Formula; Case; Theory; Remark; Result
m-HfO2 (001) slab in vacuum (P21/c, 6 cation layers); with 2 NH3 taken up on each face per 26 Å² cell; HSE06 on r²SCAN+rVV10 geometries; "not checked against measurements; sensitive to the arrangement of H; the k-mesh can miss a band edge"; electron affinity measured from the bulk EC to the mean of the two surface vacuum levels -0.45 eV
m-ZrO2 (110) slab in vacuum (P21/c, 3 cation layers); bare; r²SCAN+rVV10; "not checked against measurements; the k-mesh can miss a band edge"; "bulk-referenced EA on the higher-vacuum-level side of the slab 1.91 eV; EA (bulk band edge, lower-vacuum-level surface) 1.81 eV"
a free-standing (100) film of 6 cation layers cut from monoclinic (P21/c) Hf0.5Zr0.5O2; Hf and Zr in alternate planes, with 1 HCl taken up on each face per 27 Å² cell; one-shot HSE06 on r²SCAN+rVV10 orbitals and geometries; "not checked against measurements; sensitive to the arrangement of H; the k-mesh can miss a band edge"; "bulk-referenced EA on the higher-vacuum-level side of the slab 4.00 eV; EA (bulk band edge, lower-vacuum-level surface) 3.96 eV"